DFT results

According to r2SCAN, CaMgRh2O5 (P63/mmc) has a formation enthalpy of -1.68 eV per atom. At the HSE06 level, CuFeO(AsO4) (Pnma) shows a calculated energy gap of 3.68 eV.